Calculations on In2SbAs [P-4m2] with RPBE yield a mixing energy relative to InSb and InAs in the F$\bar{4}$3m structure of 19.86 meV atom⁻¹.